Simulation summary

formula  case  theory  remark  result
amorphous In-Ga-Zn-O (In:Ga:Zn = 1:3:2)  In atom (neighbours O at 2.05, 2.05, 2.11, 2.24 and 2.35 Å; nearest metal Zn at 3.17 Å), defect-free, quenched sample 4  LAK ΔSCF on r2SCAN geometries  not checked against measurements; a learned potential made the glass  indium 3d core-level binding energy minus its mean value in the film without defects 0.09 eV
Si-N bond scission by aqueous H$_{2}$SO$_{4}$ in Si(NH$_{2}$)$_{3}$-NH$_{2}$ (a model cluster for Si3N4)  3 further explicit waters, etchant at 1 mol/L, its parts already together, associative path  PBE0-D3(BJ)/SMD//B3LYP-D4  this method missed its lab check; the change with temperature is unreliable; ωB97M-V's Si-N barriers are far below those from measured etch rates  common logarithm of the transition-state theory (TST) rate per bond per second with 1 molar pre-associated etchant at 80 °C 6.9; common logarithm of the transition-state theory (TST) rate per bond per second with 1 molar pre-associated etchant at 160 °C 8.3
TiO$_{2}$ (rutile)  (101) film strained 25% of the way to the lattice of SnO2, space group P1, the ideal rutile cell's axes  r2SCAN+rVV10  not checked against measurements; its symmetry isn't settled  cell parameter a 4.620 Å; b-axis length 4.625 Å; length of lattice vector c 2.945 Å; volume per formula unit 31.45 Å3; largest departure of a unit-cell angle from 90° 1.0 degrees
amorphous In-Ga-Zn-O (In:Ga:Zn = 10:1:1)  O atom (bonded to 4 In; 3.80 Å from the defect) at interstitial H (charge +1; as a hydroxyl; nearest metals Zn at 2.2 Å, In at 2.5 Å, In at 2.6 Å, In at 2.7 Å and In at 2.9 Å)  HSE06 on r2SCAN geometries  such values missed their lab check; a learned potential made the glass  oxygen-17 quadrupolar coupling C_Q 2.03 MHz